DFT results

In5NP2Sb2 [R3m], (11-20) surface, 6.3 Å film by r2SCAN+SOC (remark: doubtful: the cells may differ in a second way, such as a distortion that only some of them made, so their differences needn't come from the stated change) => ionization energy 5.08 eV
BaAuSn [Imm2], (100) surface, 4.9 Å film by PBEsol => ionization energy 2.88 eV
Ba3In2O4S2 [I4/mmm], (101) surface, 8.4 Å film by r2SCAN => ionization energy 4.71 eV
anticotunnite Cs2S, (001) surface, 15.4 Å film by PBEsol => ionization energy 2.77 eV
Cd4HgSe5 [I-4m2], (100) surface, 8.6 Å film by HSEsol => ionization energy 6.20 eV
HgIn2PbCl4 [C2/m], (010) surface, 4.3 Å film by r2SCAN => ionization energy 5.86 eV
Ca2HfO4 [Pbam], (100) surface, 5.7 Å film by r2SCAN+SOC => ionization energy 5.23 eV
Ge2Si10H3, atomically thin sheet, with F for the outermost H by sX-LDA => ionization energy 7.47 eV
LaSF [P-6m2], (11-20) surface, 16.4 Å film by LDA => ionization energy 5.32 eV
PbGe2Br6, neutral point defect V_Br (next to 3 Ge) in a sheet, 27-atom cell by PBEsol => ionization energy 4.67 eV
BaPtTe [P63/mmc], (11-20) surface, 9.2 Å film by HSE12 => ionization energy 3.39 eV
PbN3Br [Pnma], (010) surface, 8.4 Å film by r2SCAN => ionization energy 6.34 eV
ZrSSe [Pmn2_1], atomically thin sheet, 2 layers by TASK => ionization energy 6.36 eV
CaCuBi [F-43m], (110) surface, 9.3 Å film by r2SCAN => ionization energy 3.22 eV
Ga3NPSb [P3m1], (11-20) surface, 7.5 Å film by v2-sregTM => ionization energy 4.90 eV
HgP2 [Pna2_1], (100) surface, 14.7 Å film by HISS => ionization energy 5.34 eV
CaZnGe [P-6m2], (11-20) surface, 8.4 Å film by r2SCAN => ionization energy 3.60 eV
Ga2PSb [P3m1], (11-20) surface, 10.2 Å film by HSE12+SOC => ionization energy 5.14 eV
GaAl2As3 [Pmn21], (100) surface, 8.0 Å film by optB86b-vdW => ionization energy 5.38 eV
MgSn2O3 [Pmm2], atomically thin sheet, 2 layers by r2SCAN+D3(BJ) (remark: doubtful) => ionization energy 3.38 eV
Ga4AlP3Sb2 [Cm], (010) surface, 4.0 Å film by HSE06 => ionization energy 5.72 eV
KLiTlSb [R3m], (11-20) surface, 4.7 Å film by HSE06 => ionization energy 3.95 eV
Ga4Se3S [C2/m], atomically thin sheet, 3 layers by rVV10 (remark: doubtful) => ionization energy 5.48 eV
Th2S2SeH2 [R-3m], sheet, 3 layers by TASK => ionization energy 7.60 eV